compound  symmetry  system  functional  remark  result
electron-impact ion-pair formation from gas-phase MoCl2I giving MoCl2⁺ and I⁻  -  -  PBE0-D3(BJ)//ωB97X-D3(BJ)  not checked against measurements  thermodynamic energy threshold E_thr at 0 K 8.34 eV
the reaction Ru(cyclo[C(CH2CH2)CHCHCHCHCH])(CH2CHCHCH2)* → Ru(CH2CHCHCH2)* + cyclo[C(CH2CH2)CHCHCHCHCH]* on Ru(10-15)  -  -  rev-vdW-DF2  the barrier may be too low, as DFT didn't follow the whole path  transition-state Ru–C bond length for the bond being broken 3.12 Å; rigid-slab imaginary frequency at the first-order saddle point, given as a positive number 135 cm⁻¹; Bader charge on the adsorbate in the transition state (net) -1.04 e; zero-point energy contribution to the forward activation barrier -0.06 eV
clean Si(100)-p(2×2) with buckled dimers  -  C atom (bonded to 3 H and F) of intact adsorbed CH3F, adsorption density 0.85 nm⁻²  r2SCAN+rVV10  -  minimum C–H bond length 1.08 Å; longest C–H bond length 1.09 Å; d(C–F) 1.46 Å; vertical offset Δz from the highest non-H atom of the pre-adsorption surface 1.4 Å
Ge(111) with a monolayer of H (one on each outermost Ge atom)  -  etch step (*Ge)3GeH + HF(g) + H2O(g) → (*Ge)3GeF + H2(g) + H2O(g) (HF replacing H, with H2O as the proton's relay), computational cell spanning 1.25 nm² in the surface plane  transition-state theory on HSE06-D3(BJ)//r2SCAN+rVV10 with a CCSD(T) cluster correction  r2SCAN+rVV10 missed its lab check on barriers  log10 k (k in s⁻¹, reaction from the adsorbed state, 25 °C) -19.7; log10 k (k in s⁻¹, reaction from the adsorbed state, 250 °C) -6.7; log10 k (k in s⁻¹, reaction from the adsorbed state, 600 °C) 0.1
reaction Ir(cod)* → Ir(cyclo[CCH2CH2CHCHCH2CH2CH])* + H* on Ir(211)  -  cod: 1,5-cyclooctadiene  RPBE//rev-vdW-DF2  -  activation energy (Ea) relative to the adsorbed reactant state 0.25 eV
Ca,O-codoped wurtzite AlN with 8.33% of the cation sites occupied by Ca and 8.33% of the anion sites by O  -  stress-free, Al44Ca4N44O4 SQS supercell, one configuration  r2SCAN+rVV10  -  mean Z*⊥(Al), perpendicular to c 2.54 e; mean Born effective charge of aluminum parallel to the c axis 2.68 e; mean Z*⊥(Ca), perpendicular to c 2.25 e; mean Born effective charge of calcium parallel to the c axis 2.32 e; mean Z*⊥(N), perpendicular to c -2.54 e; mean Born effective charge of nitrogen parallel to the c axis -2.68 e
InGaZnO4  P2/m  Al on Ga's site next to F on O's site, Ga and Zn ordered in rows, charge +1, on the O site with 1 Ga at 1.94 Å and 3 In at 2.21 to 2.23 Å, atom: O with 1 Al at 1.79 Å, 1 Ga at 1.91 Å and 1 Zn at 2.01 Å, 1.8 Å from the defect  HSE06 ΔSCF on r2SCAN geometries  such values missed their lab check  oxygen 1s core-electron binding energy minus its value at the same site in the defect-free lattice 0.35 eV; O 1s core-level binding energy shift relative to the average over O sites in the perfect crystal 0.62 eV
gas-phase reaction GeH3(iPr) → GeH2 + C3H8  -  -  transition-state theory on PBE0-D3(BJ)  not checked against measurements  log10 of the first-order rate coefficient at the high-pressure limit, in s⁻¹, at 200 °C -12.8; log10 of the first-order rate coefficient at the high-pressure limit, in s⁻¹, at 300 °C -8.2; log10 of the first-order rate coefficient at the high-pressure limit, in s⁻¹, at 400 °C -4.9
amorphous SiO2 with 4.1 OH per nm²  -  RuO4 adsorbed on a full inhibitor layer of benzotriazole (bound by benzotriazole + OH* → C6H4N3* + H2O; 2.1 per nm²), 1.45 nm² cell  HSE06-D3(BJ)//r2SCAN+rVV10  not checked against measurements; one patch of a glass that a learned potential made; the slab has a lower form  molecular adsorption energy, E(surface + molecule) − E(surface) − E(molecule) -0.69 eV
amorphous Si3N4 with 4.3 NH2 and 4.3 NH per nm², carrying the product of Ru(dmbd)(CO)3 → Ru(dmbd)(CO)2* + CO  -  reaction Ru(dmbd)(CO)2* + H2 → Ru(dmbd)(CO)(H2)* + CO (with the co-reactant's H-H bond parted), cell footprint 1.16 nm²  r2SCAN+rVV10  one patch of a glass that a learned potential made; the slab has a lower form  Ru–H separation at the saddle point for the bond that forms 2.36 Å; dTS(Ru–C) of the bond cleaved in the reaction 2.73 Å; lower bound on the imaginary frequency of the transition state 254 cm⁻¹
gas-phase Br-loss channel [WCl3Br]⁺ → [WCl3]⁺ + Br  -  -  ωB97M-V//ωB97X-D3(BJ)  not checked against measurements; a ground state's spin is unsure  0 K dissociation energy 3.23 eV
ZrO2  Pca21  interstitial Mn  r²SCAN  -  d_min(Mn–O), q = +4 1.84 Å; d_min(Mn–O), q = +1 1.91 Å; d_min(Mn–O), q = -1 1.97 Å; d_min(Mn–O), q = -2 1.94 Å; d_min(Mn–O), q = -3 1.93 Å
clean (0001) facet of Co  -  reaction Hacac → acac* + H* (by O-H scission; Hacac = acetylacetone (enol)), lateral cell area 0.84 nm², under 10 Pa of gas  transition-state theory on rev-vdW-DF2//r2SCAN+rVV10  this method missed its lab check on sticking probabilities; assumes that the H is carried off; with estimated vibrations  log10 of the net rate per site in s⁻¹ at 150 °C, ignoring competing reactions 4.0; log10 of the net rate per site in s⁻¹ at 250 °C, ignoring competing reactions 3.1; log10 of the net rate per site in s⁻¹ at 350 °C, ignoring competing reactions 2.4; log10 of the net rate per site in s⁻¹ at 450 °C, ignoring competing reactions 1.9
CuCp adsorbed on Cu(111)  -  -  optB88-vdW//rev-vdW-DF2  the same calculation in rev-vdW-DF2 missed its lab check  formation energy (reference species: Cu(s), CH4(g), H2(g)) 5.76 eV
amorphous HfO2 film surface with an areal OH density of 6.7/nm²  -  reaction butanal → butanal* (bound by its C and its O), lateral cell area 1.19 nm², under 10 Pa of gas  transition-state theory on HSE06-D3(BJ)//r2SCAN+rVV10  r2SCAN+rVV10 missed its lab check on sticking probabilities; one patch of a glass that a learned potential made; with estimated vibrations  log10 of the rate constant from the adsorbed state in s⁻¹ at 250 °C 8.0
gaseous GeF4(OMe2)  -  name: (dimethyl ether)tetrafluorogermanium  ωB97X-D3(BJ)  -  ∠(F–Ge–O)_max 180 degrees
gaseous Ru(OMe)3  -  name: trimethoxoruthenium  B2GP-PLYP-D3(BJ)//ωB97X-D3(BJ)  not checked against measurements  IE_v 7.64 eV; ionization energy (adiabatic) 7.36 eV; vertical electron affinity EA_v 0.81 eV
SiH2OC(CH3)(CHC(CH3)(O)) adsorbed on Si-terminated MnP-type RhSi(011) (axes b < a < c)  -  -  rev-vdW-DF2  -  net QTAIM charge on the adsorbate -1.02 e; Δφ on adsorption at 1.58 nm² per adsorbate -0.08 eV; maximum harmonic vibrational wavenumber of the adsorbate 3063 cm⁻¹
surface step Mo(CH2CHCHCH2)* + O* → Mo* + CH2CHCH(CH2)O* on the Mo(110) surface  -  -  harmonic transition-state theory on rev-vdW-DF2  this method missed its lab check on barriers; the path may rise further; a much lower path may exist; only an estimate, as no saddle converged  log10 k_fwd (s⁻¹ per site, unit coverages) at 200 °C -18.3; log10 k_fwd (s⁻¹ per site, unit coverages) at 300 °C -12.8; log10 k_fwd (s⁻¹ per site, unit coverages) at 400 °C -9.0; log₁₀(k_−1/s⁻¹), reverse step, per site with θ = 1 for each reacting adsorbate, T = 300 °C 4.7
hydrogenated amorphous silicon nitride (SiN:H) with 20% H (modelled as Si44N62H26)  -  one Kr atom, at one cell's bottleneck, in a ring of 7 Si and 7 N atoms, centred 1.42 Å from the nearest atom of the undisturbed glass, closest contact Kr to H 2.19 Å  r2SCAN+rVV10  the glass is a bond-switching model; bonds of the glass change  length of the jump through the saddle point 3.9 Å; maximum net displacement of a glass atom in the jump over the barrier 2.9 Å; activation energy for that single hop out of the shallower well (coarser computational settings) 0.30 eV; single-hop migration barrier from the deeper site (coarser settings) 3.91 eV
dmbd adsorbed on Ru/Si-terminated CsCl-type RuSi(110)  -  dmbd: 2,3-dimethylbutadiene  optB88-vdW//rev-vdW-DF2  the same calculation in rev-vdW-DF2 missed its lab check  adsorption energy ΔE_ads (exothermic negative) -1.41 eV; E_f (vs. CH4(g), H2(g)) 4.33 eV
coincidence interface of B20 CoSi(001) with Ru(0001)  -  commensurate 5:15 supercell, rotated 11.6°, with Ru strained 2.5%/-1.4%  GGA-PBEsol  the same calculation in r2SCAN missed its lab check; an idealized interface; the interface was relaxed in a higher electronic state; its electronic or magnetic state is unsure  adhesion energy 4.02 J m-2
clean (111) facet of Pt  -  reaction Ru(tmm)(CO)3 → Ru(tmm)(CO)2* + CO* (Ru(tmm)(CO)3 = tricarbonyl(trimethylenemethane)ruthenium) at a full inhibitor layer of aniline (bound by aniline → aniline*; 1.8 per nm²), less one molecule per cell,, lateral cell area 1.67 nm², under 10 Pa of gas  transition-state theory on r2SCAN+rVV10  not checked against measurements; with estimated vibrations  Arrhenius activation energy of the surface reaction starting from the adsorbed state at 250 °C 0.28 eV; lg(A/s⁻¹) for the forward reaction of the adsorbed reactant, T = 250 °C 13.1; log10 of the rate constant from the adsorbed state in s⁻¹ at 250 °C 10.4; log10 of the back-reaction rate constant in s⁻¹ at 250 °C 7.5; log10 of the site-normalised forward rate (s⁻¹) at 250 °C, reverse step neglected 4.2
MnP-type NiSi (110) twin boundary with Mn in place of Ni  -  solute concentration per unit boundary area: 2.94 nm⁻²  PBEsol + Landauer transport  the same calculation in r2SCAN missed its lab check on pure metals' clean boundaries; the functionals differ widely on the added resistance; what a magnetic solute adds depends strongly on the functional; the functionals differ on the solute's moment; may not be converged  ΔRA relative to the clean boundary 0.46 fΩ m²; ASR (area-specific resistance) 1.60 fΩ m²; electron reflection coefficient R (mean) 49.7 %; specific Landauer conductance (per unit area) 0.3098 ×10¹⁵ S/m²
NO-covered Si-terminated ZrSi2(021) (c < a < b setting)  -  0.92 nm² of surface per periodic cell  r2SCAN+rVV10//rev-vdW-DF2  not checked against measurements; the surface itself rearranges  mean energy of adsorption per adsorbed species at 1.1 nm⁻² (more negative = stronger binding, zero = unbound) -2.88 eV; mean energy of adsorption per adsorbed species at 8.7 nm⁻² (more negative = stronger binding, zero = unbound) -2.55 eV; mean energy of adsorption per adsorbed species at 9.8 nm⁻² (more negative = stronger binding, zero = unbound) -2.46 eV
amorphous In-Ga-Zn-O (In:Ga:Zn = 4:1:1)  -  O atom (bonded to 2 In and 1 Ga; 3.53 Å from the defect) at an O vacancy holding one H (charge +1; as H on metal; the missing O was bonded to 1 In and 2 Ga; nearest metals Ga at 1.8 Å, In at 2.3 Å, Ga at 2.7 Å, In at 3.6 Å and In at 3.6 Å)  r²SCAN  not checked against measurements; a learned potential made the glass; without the cell's charged background, about 0.2 eV higher per unit of positive charge; with the core hole its sign may differ  initial-state O 1s core-level binding energy shift relative to the O average in the defect-free film -0.38 eV; change in the atom's initial-state O 1s binding energy on introducing the defect -0.05 eV
HfRhGe  P-62m  r2SCAN structure  r2SCAN with spin–orbit coupling + Boltzmann transport with a constant mean free path  the same calculation in r2SCAN missed its lab check  apparent charge-carrier density from the modulus of the mean Hall constant at 295 K 1.64 ×10²² cm⁻³; Hall mobility μH at 295 K per nanometer of mean free path 1.96 cm2/V·s
amorphous MgAl2O4  -  reaction Mg-O + H2O → Mg-OH + H-O of one molecule with one Mg-O bond, mean over 3 typical bonds  PBE0-D3(BJ) on r2SCAN+rVV10 geometries  barely checked against measurements; a learned potential made the glass; probably about 0.2 eV too low, to judge by coupled cluster on molecules; the search is unsure in glasses with a metal; at some sites the attacked bond doesn't fully break  transition state energy ETS (referenced to the free gas and pristine glass) 1.01 eV
amorphous Ga2O3 (a-Ga2O3)  -  O atom (neighbours Ga at 1.89 Å (which has 5 O), Ga at 1.90 Å (4 O), Ga at 1.93 Å (4 O); 3.84 Å from the defect) at an O vacancy (charge +2; the missing O was bonded to 3 Ga; nearest metals Ga at 1.7 Å, Ga at 2.0 Å, Ga at 2.0 Å, Ga at 3.0 Å and Ga at 3.5 Å)  HSE06 on r2SCAN geometries  such values missed their lab check; a learned potential made the glass; includes a lasting rearrangement of the glass  nuclear quadrupole coupling constant C_Q of ¹⁷O 7.05 MHz; ηQ 0.26
W self-diffusion in bulk bcc W  -  -  RPBE  the same calculation in r2SCAN missed its lab check  migration barrier of the W vacancy 1.69 eV; migration barrier of the W self-interstitial 0.00 eV
reaction Ti(N(CH3)2)2CpN* + H* → Ti(N(CH3)2)CpN* + HN(CH3)2* on N/Ti-terminated TiN(100)  -  -  r2SCAN+rVV10//rev-vdW-DF2  this method puts whole depositions too far uphill  reaction energy with each species adsorbed separately -0.97 eV
the gas-phase protolysis NiCp2 + HCl → NiCpCl + CpH  -  -  PBE0-D3(BJ)//ωB97X-D3(BJ)  the same calculation in ωB97M-V missed its lab check on activation energies; part of the path wasn't followed, so the barrier may be higher  enthalpy of activation at 298 K (triplet pathway, from separated reactants) 34.4 kJ mol⁻¹